Simulation summary

Formula	Symmetry	System	Theory	Result
paratellurite (tellurium dioxide)	-	(101) surface, 12.2 Å film	SevenNet-l3i5 (machine-learned potential)	surface energy 0.27 J/m^2
ordered PbSe0.625Te0.375	C2/m, #12	Te-site Sb (site 1 of 2), 1 in 9	DFT-r2SCAN	energy of substitution 1.65 eV
ScSe2Y (11-20)	R3m, #160	5.7 Å film	DFT-r2SCAN	density of states within about 0.2 eV of the Fermi energy 0.627 states/eV per atom
TiTaAl4	I-4m2	Cd substituting for Al (next to 8 Al and 4 Ti), 1 in 16	DFT-r2SCAN	energy of substitution 0.87 eV